First-principles data

r2SCAN+rVV10 predicts that the band of the Si-C stretch of CH3 bonded to Si (mixed with the rock of CH3 bonded to Si; the higher in wavenumber of 2 such; one mode per cell) at the reacting site after the step SiMe3* → SiMe2* + Me* (earlier: SiMe3(NMe2) dissociates at its bond to NMe2) on Ru(0001) (clean) (slab model with a cell area of 1.0 nm²) (remark: the product may have lower forms) has a mean length of the stretching bonds of 1.896 Å, a Cartesian force constant between the bond's two atoms (along the bond) of 12.1 eV/Å² and a share of the named motion in the band of 59 %.